Computed values

According to anisotropic Eliashberg theory in PBEsol, NaIn2Sn intermetallic (space group P4/mmm) has a critical temperature within the anisotropic Migdal–Eliashberg formalism of 2.3 K.
According to DFT-r2SCAN, Sn2SICl (space group Pnma) has a calculated VBM–CBM gap of 2.1 eV.
At the DFT-r2SCAN level, CaMgCd2 (space group Fm-3m) shows a mass density of 5.02 g/cc, a decomposition energy ΔE_d (compound minus competing phases) of 5 meV per atom, a cohesive energy of 1.76 eV per atom and a total density of states (TDOS) at E_F of 0.52 per eV per atom.
At the DFT-r2SCAN level, the indium lead telluride In6PbTe2 (space group I4mm) shows a spectral bandwidth of optical hyperbolicity of 0.00 eV, a CIE 1976 a,b chroma of 3, a perceptual lightness L* of 83, an a* value of 1, a b* color value (+ yellow, − blue) of -2 and a smallest principal value of ħω_p of 2.06 eV.
According to r2SCAN+rVV10, Bi2Se3 (bismuth(III) selenide) (space group Fddd) has a magnetization M of 0.0 μB per atom.
According to DFT-HSE06, β-lead(II) oxide (space group Pbcm) has a calculated VBM–CBM gap of 3.0 eV. In experiments on it, the band gap is 2.8 eV (massicot).
According to r2SCAN+D4, ZnWO2Cl4 (space group Cm) has an electron band mass of 2.67 mₑ.
According to phonons at Γ and the response to a field (r2SCAN+rVV10), Hg2NbCl7 (space group Cc) (temperature: 300, bands: hse06, carriers: holes, doping: 19) has a static dielectric constant used in AMSET of 12.2 and an effective polar optical phonon energy of 15 meV.